Simulation summary

## BaMgLi2V2O8 [P-3]
r²SCAN results
remark: doubtful
hole eff. mass (directional harmonic avg.): 3.106 m0

## Sc2InF7 [Cmmm]
r²SCAN results
hole eff. mass (directional harmonic avg.): 2.997 m0